DFT results

1. cubic Nb3CrC4 (Pm-3m), (001) in-plane biaxial strain of -2%: LAK magnetic moment 0.29 μB/atom
2. tetragonal LaCoPtAs2 (I-4m2): TM magnetic moment 0.30 μB/atom